Computed values

According to DD-PBE0 on HSE06 geometries, Al on Zn's site next to interstitial O in InGaZnO4 (P2/m) (Ga and Zn ordered in rows, charge 0, spin 1/2, about C1 symmetry, nucleus: In with 6 O at 2.16 to 2.23 Å, 3.44 Å from the atom with the most spin) (remark: this charge is never the stable one; the isotropic part lacks core polarization) has a ¹¹⁵In isotropic hyperfine constant of 2.78 MHz and a b(¹¹⁵In) (A∥ = a + 2b) of 0.36 MHz.

At the HSE06 hybrid DFT level, a nearest-neighbor Ge_In–N_O pair in bixbyite indium sesquioxide (charge +3, spin 1/2, on the In site with 6 O at a mean 2.19 Å, about C1 symmetry, nucleus: In with 6 O at 2.11 to 2.33 Å, 3.19 Å from the atom with the most spin) (remark: the isotropic part lacks core polarization) shows a ¹¹⁵In isotropic hyperfine constant of 34.8 MHz and a b(¹¹⁵In) (A∥ = a + 2b) of 5.72 MHz.

At the HSE06 hybrid DFT level, V_P in ZB indium(III) phosphide (charge 0, spin 1/2, about D2d symmetry, nucleus: In with 3 P at 2.57 to 2.65 Å, with the most spin, mean of 4 alike) (remark: this charge is never the stable one; a mean over unlike nuclei or directions; the isotropic part lacks core polarization) shows a ¹¹⁵In isotropic hyperfine constant of 937 MHz and a b(¹¹⁵In) (A∥ = a + 2b) of 36.4 MHz.

At the DD-PBE0 on HSE06 geometries level, a nearest-neighbor In_Hf–V_O pair in monoclinic hafnium dioxide (P2₁/c) (charge -2, spin 1/2, on the O site with 3 Hf at a mean 2.08 Å, about C1 symmetry, nucleus: In with 3 O at 2.17 to 2.36 Å, part of the defect, 3.06 Å from the atom with the most spin) (remark: the isotropic part lacks core polarization) shows a ¹¹⁵In isotropic hyperfine constant of -307 MHz and a b(¹¹⁵In) (A∥ = a + 2b) of 16.6 MHz.